Computed values

compound & space group & case & method & remark & result \\
\hline
Sb$_8$TeS$_{11}$ & - & nanosheet & LDA & - & mean NN distance 2.530 Å; out-of-plane distance between the outermost atoms 5.048 Å; a-axis length 7.628 Å; b 10.63 Å; average distance between Te and its 3 nearest neighbours 3.021 Å; average distance between S and its 3 nearest neighbours 2.670 Å \\
(100) tetragonal Sr$_2$TiSnO$_6$ surface & I4/m & 11.2 Å slab & WC & doubtful: it includes the strain energy of another functional's geometry & surface formation energy 1.20 J m-2 \\
ScSbSTe$_2$ & - & germanium atom occupying an antimony lattice site in a sheet, 25% Ge substitution & GGA-PBE & - & out-of-plane distance between the outermost atoms 6.876 Å; average distance from the impurity site to the 6 nearest atoms 2.978 Å; ΔA$_{atom}$/A$_{atom}$ -2.018 % \\
(100) tetragonal BaFe$_2$PAs surface & I4mm & 3.8 Å slab & r²SCAN & doubtful & work function φ 4.17 eV \\